Simulation summary

Formula	Case	Method	Remark	Result
amorphous ternary oxide containing gallium and zinc in a mole ratio of 1 to 1	O atom (bonded to 2 Ga and 2 Zn at 1.88 to 2.26 Å), quenched structure 5, no defects	LAK on r2SCAN geometries	such values missed their lab check; a learned potential made the glass	¹⁷O C_Q 3.91 MHz
amorphous phase of In-Ga-Zn-O with 1:4:1 cation stoichiometry	O atom (bonded to 3 Ga at 1.86 to 1.94 Å), quenched structure 6, no defects	LAK on r2SCAN geometries	such values missed their lab check; a learned potential made the glass	¹⁷O C_Q 5.74 MHz
amorphous phase of In-Ga-Zn-O with 5:1:6 cation stoichiometry	O atom (bonded to 3 In and 1 Zn; 3.95 Å from the defect) at interstitial H (charge -1; as a hydroxyl; nearest metals Zn at 2.3 Å, In at 2.5 Å, Ga at 2.8 Å, In at 3.0 Å and Zn at 3.2 Å)	r²SCAN	such values missed their lab check; a learned potential made the glass; it may ionize in a larger cell; metals trap two of the electrons, and in HSE06 such forms are almost never as stable as charge +1; includes a lasting rearrangement of the glass	¹⁷O C_Q -1.62 MHz; ηQ 0.79
amorphous In-Zn oxide (In:Zn = 1:2)	O atom (bonded to 2 In and 3 Zn; 2.96 Å from the defect) at interstitial H (charge -1; as H on metal; nearest metals Zn at 1.6 Å, Zn at 1.7 Å, In at 2.8 Å, Zn at 2.8 Å and Zn at 3.3 Å)	LAK on r2SCAN geometries	such values missed their lab check; a learned potential made the glass; usually not the lowest form at this charge	¹⁷O C_Q -3.10 MHz
amorphous ternary oxide containing indium and gallium in a mole ratio of 2 to 1	O atom (bonded to 3 In; 3.58 Å from the defect) at interstitial H (charge -1; as a hydroxyl; nearest metals Ga at 2.4 Å, In at 2.5 Å, In at 2.7 Å, In at 2.9 Å and In at 3.0 Å)	LAK on r2SCAN geometries	such values missed their lab check; a learned potential made the glass; the structure isn't a minimum in HSE06; it may ionize in a larger cell; metals trap two of the electrons, and in HSE06 such forms are almost never as stable as charge +1	¹⁷O C_Q 2.80 MHz
amorphous ternary oxide containing gallium and zinc in a mole ratio of 5 to 1	O atom (bonded to 1 Ga and 2 Zn; 3.83 Å from the defect) at an O vacancy with two H 2.7 and 4.2 Å away (charge +2; as one H on metal and a hydroxyl; the missing O was bonded to 3 Ga; the metals nearest to the vacant site are Ga at 2.0 Å, Ga at 2.1 Å, Ga at 2.4 Å, Ga at 2.8 Å and Ga at 3.4 Å)	LAK on r2SCAN geometries	such values missed their lab check; a learned potential made the glass	¹⁷O C_Q 4.33 MHz
amorphous In2O3	O atom (bonded to 3 In; 3.54 Å from the defect) at an O vacancy (charge 0; the missing O was bonded to 4 In; nearest metals In at 1.8 Å, In at 1.9 Å, In at 2.2 Å, In at 2.9 Å and In at 3.5 Å)	r²SCAN	such values missed their lab check; a learned potential made the glass; it may ionize in a larger cell	¹⁷O C_Q 5.10 MHz; ηQ 0.33
amorphous phase of In-Ga-Zn-O with 3:1:1 cation stoichiometry	O atom (bonded to 4 In; 3.21 Å from the defect) at an O vacancy (charge 0; the missing O was bonded to 4 In; nearest metals In at 1.9 Å, In at 2.3 Å, In at 2.6 Å, In at 2.6 Å and In at 2.8 Å)	HSE06 on r2SCAN geometries	such values missed their lab check; a learned potential made the glass; it may ionize in a larger cell	¹⁷O C_Q 3.32 MHz
amorphous ternary oxide containing indium and zinc in a mole ratio of 5 to 1	O atom (bonded to 3 In and 1 Zn; 3.66 Å from the defect) at an O vacancy (charge +2; the missing O was bonded to 2 In and 2 Zn; nearest metals Zn at 2.3 Å, In at 2.4 Å, In at 2.4 Å, Zn at 2.7 Å and In at 3.8 Å)	LAK on r2SCAN geometries	such values missed their lab check; a learned potential made the glass	¹⁷O C_Q 1.36 MHz
underdense amorphous InGaZnO4 of density 5.24 g/cm³	O atom (bonded to 3 In; 3.52 Å from the defect) at an O vacancy with one H 4.2 Å away (charge -1; as H on metal; the missing O was bonded to 2 In and 1 Zn; the metals nearest to the vacant site are In at 1.6 Å, In at 1.8 Å, Zn at 2.2 Å, Zn at 2.6 Å and In at 3.4 Å)	LAK on r2SCAN geometries	such values missed their lab check; a learned potential made the glass; metals trap two of the electrons, and in HSE06 such forms are almost never as stable as charge +1; the sign means little, as η is near 1	¹⁷O C_Q 1.73 MHz
amorphous ternary oxide containing indium and zinc in a mole ratio of 1 to 3	O atom (bonded to 4 Zn at 1.94 to 2.13 Å), quenched structure 5, no defects	r2SCAN with semicore states	such values missed their lab check; a learned potential made the glass	¹⁷O C_Q 1.07 MHz
amorphous phase of In-Ga-Zn-O with 2:3:1 cation stoichiometry	O atom (bonded to 3 In; to 3 In and 1 Zn without the defect; 3.38 Å from the defect) at an O vacancy with one H 2.9 Å away (charge -1; as H on metal; the missing O was bonded to 2 In and 2 Ga; the metals nearest to the vacant site are Zn at 0.9 Å, In at 2.2 Å, In at 2.4 Å, Ga at 2.6 Å and Zn at 3.4 Å)	HSE06 on r2SCAN geometries	such values missed their lab check; a learned potential made the glass; metals trap two of the electrons, and in HSE06 such forms are almost never as stable as charge +1	¹⁷O C_Q 6.28 MHz